Calculations on an O vacancy with added 2 F near the interface of amorphous Al2O3 on amorphous In3GaZn2O8 (0.4 Å into the amorphous In3GaZn2O8 from interface 1) with DFT-r2SCAN (remark: one site in one model; a lower structure may be missing; not checked against measurements) yield a total binding energy with respect to 2 isolated F atoms (positive = stable), Fermi level at the a-In3GaZn2O8 valence band edge of 6.21 eV, a binding energy against dissociation into 2 free F atoms (positive = bound), at EF = EV + Eg/2 of amorphous In3GaZn2O8 of 7.39 eV and a −ΔE for the capture of 2 free F atoms, EF at the CBM of a-In3GaZn2O8 of 8.57 eV.